r²SCAN with HSE06 band edges run on 4H-SiC (P6_3mc), Na substitutional on Si, at the 2a Wyckoff position, CN = 4 (C), d_avg = 1.88 Å, growth conditions most favourable for incorporation, Δμ(Na) = 0 eV, Δμ(Si) = -0.59 eV, zero = pure element (remark: not converged with the cell's size; an unsure finite-size correction; not checked against measurements) finished: formation energy with Fermi level at valence band top (charge -3) = 12.31 eV
r²SCAN with HSE06 band edges run on alpha-Al2O3 (R-3c), interstitial B, in the growth that favours it most, with chemical potentials relative to the elements of 0 eV for B (remark: a lower state may be missing; an unsure finite-size correction; not checked against measurements) finished: formation energy with Fermi level at valence band top (charge +3) = -8.64 eV, formation energy with Fermi level in mid gap = 3.52 eV
r²SCAN with HSE06 band edges run on cuprite (Cu2O), Mo substitutional on Cu, at the chemical-potential limit giving the lowest formation energy, Δμ(Mo) = -3.67 eV, Δμ(Cu) = 0 eV (elemental references) (remark: not converged with the cell's size; the defect may not keep this charge in a larger cell; an unsure finite-size correction; not checked against measurements) finished: formation energy with Fermi level at valence band top (charge +3) = 4.31 eV
r²SCAN+rVV10 with HSE06 band edges run on 2H-MoS2 (P63/mmc), interstitial Si, in the growth that favours it most, with chemical potentials relative to the elements of -0.26 eV for Si (remark: a lower state may be missing; not checked against measurements) finished: formation energy with Fermi level at valence band top (charge +2) = 1.87 eV, formation energy with Fermi level at valence band top (charge +1) = 2.70 eV, formation energy with Fermi level at valence band top (charge -2) = 6.24 eV, formation energy with Fermi level in mid gap = 3.35 eV
r²SCAN with HSE06 band edges run on ordered Ge0.25Si0.75 (P-4m2), Re substitutional on Si, ordered alloy, 1c site with 4 Si nearest neighbors at an average distance of 2.36 Å, under the growth conditions most favorable for the defect, Δμ_Re = -1.16 eV and Δμ_Si = 0 eV relative to the elemental phases (remark: not checked against measurements) finished: formation energy with Fermi level at valence band top (charge +1) = 3.90 eV, formation energy with Fermi level at valence band top (charge 0) = 3.85 eV, formation energy with Fermi level at valence band top (charge -1) = 4.17 eV, formation energy with Fermi level in mid gap = 3.70 eV
r²SCAN with HSE06 band edges run on ferroelectric LiNbO3 (R3c), As on O's site, in the growth that favours it most, with chemical potentials relative to the elements of 0 eV for As and -3.46 eV for O (remark: not checked against measurements) finished: formation energy with Fermi level at valence band top (charge +3) = -6.33 eV, formation energy with Fermi level at valence band top (charge +2) = -2.84 eV, formation energy with Fermi level at valence band top (charge +1) = 0.45 eV, formation energy with Fermi level at valence band top (charge 0) = 4.47 eV, formation energy with Fermi level at valence band top (charge -1) = 8.07 eV
r²SCAN with HSE06 band edges run on w-AlN, Ir substitutional on Al, at the chemical-potential limit giving the lowest formation energy, Δμ(Ir) = 0 eV, Δμ(Al) = -2.23 eV (elemental references) (remark: not checked against measurements) finished: formation energy with Fermi level at valence band top (charge +2) = 1.46 eV, formation energy with Fermi level at valence band top (charge +1) = 3.14 eV, formation energy with Fermi level at valence band top (charge 0) = 5.57 eV, formation energy with Fermi level at valence band top (charge -1) = 8.88 eV, formation energy with Fermi level at valence band top (charge -2) = 13.21 eV, formation energy with Fermi level in mid gap = 5.57 eV
r²SCAN+rVV10 with HSE06 band edges run on zinc-blende InP (F-43m), B interstitial defect, under the most favourable growth conditions for the dopant, Δμ_B = -0.28 eV relative to the elemental phase (remark: a lower state may be missing; not checked against measurements) finished: formation energy with Fermi level at valence band top (charge +3) = 2.25 eV, formation energy with Fermi level at valence band top (charge +2) = 2.79 eV, formation energy with Fermi level at valence band top (charge +1) = 2.93 eV, formation energy with Fermi level at valence band top (charge 0) = 4.23 eV, formation energy with Fermi level at valence band top (charge -1) = 5.71 eV, formation energy with Fermi level at valence band top (charge -2) = 7.58 eV
r²SCAN with HSE06 band edges + a hydrogenic model with r²SCAN's band mass run on WO3 (P2_1/c), Mg interstitial defect, under the most favourable growth conditions for the dopant, Δμ_Mg = -4.37 eV relative to the elemental phase (remark: a lower state may be missing; not checked against measurements) finished: formation energy with Fermi level at valence band top (charge +1) = -1.56 eV, formation energy with Fermi level at valence band top (charge 0) = 1.53 eV
r²SCAN+rVV10 with HSE06 band edges run on As2Se3 (C2/m), C on Se's site, on the 4i site with 3 As neighbours at a mean 2.64 Å, in the growth that favours it most, with chemical potentials relative to the elements of 0 eV for C and -0.2 eV for Se (remark: a lower state may be missing; not checked against measurements) finished: formation energy with Fermi level at valence band top (charge -2) = 4.23 eV, formation energy with Fermi level in mid gap = 3.17 eV
r²SCAN with HSE06 band edges + a hydrogenic model with r²SCAN's band mass run on tetragonal BaTiO3 (P4mm), Si on O's site, on the 1b site with 2 Ti neighbours at a mean 2.05 Å, in the growth that favours it most, with chemical potentials relative to the elements of -0.73 eV for Si and -5.08 eV for O (remark: the perfect host is probably unstable at 0 K; not checked against measurements) finished: formation energy with Fermi level at valence band top (charge +1) = 2.07 eV, formation energy with Fermi level at valence band top (charge 0) = 5.38 eV
r²SCAN with HSE06 band edges run on ordered In0.125Al0.875N (Cm), Mo substitutional on Al, ordered alloy, Wyckoff position 4b coordinated by 4 N atoms at 1.90 Å on average, with Mo and Al chemical potentials of -1.07 and -3.06 eV referenced to the pure elements (remark: an unsure finite-size correction; not checked against measurements) finished: formation energy with Fermi level at valence band top (charge +3) = -3.17 eV
r²SCAN with HSE06 band edges run on B-Ta2O5 (C2/c), interstitial Al, in the growth that favours it most, with chemical potentials relative to the elements of -2 eV for Al (remark: a lower state may be missing; not checked against measurements) finished: formation energy with Fermi level at valence band top (charge +3) = -10.73 eV, formation energy with Fermi level in mid gap = -3.62 eV
r²SCAN+rVV10 with HSE06 band edges run on ordered InAs0.25P0.75 (P-43m), C substitutional on P, atomically ordered alloy, growth limit most favourable to defect formation, carbon and phosphorus chemical potentials of 0 and -0.7 eV, respectively, measured from the elements (remark: not checked against measurements) finished: formation energy with Fermi level at valence band top (charge -1) = 3.05 eV, formation energy with Fermi level in mid gap = 2.48 eV
r²SCAN with HSE06 band edges run on orthorhombic PbZrO3, Sn substitutional on Pb, on the 4g site with 4 O neighbours at a mean 2.50 Å, in the growth that favours it most, with chemical potentials relative to the elements of -0.8 eV for Sn and 0 eV for Pb (remark: not checked against measurements) finished: formation energy with Fermi level at valence band top (charge +2) = -1.70 eV, formation energy with Fermi level at valence band top (charge +1) = -0.12 eV, formation energy with Fermi level at valence band top (charge 0) = 1.07 eV, formation energy with Fermi level at valence band top (charge -1) = 5.11 eV, formation energy with Fermi level at valence band top (charge -2) = 8.51 eV, formation energy with Fermi level in mid gap = 1.07 eV
r²SCAN with HSE06 band edges run on tetragonal PbTiO3, As substitutional on Pb, at the chemical-potential limit giving the lowest formation energy, Δμ(As) = 0 eV, Δμ(Pb) = -0.43 eV (elemental references) (remark: not checked against measurements) finished: formation energy with Fermi level at valence band top (charge +1) = -0.92 eV, formation energy with Fermi level at valence band top (charge 0) = 1.94 eV, formation energy with Fermi level at valence band top (charge -1) = 5.31 eV, formation energy with Fermi level in mid gap = 0.61 eV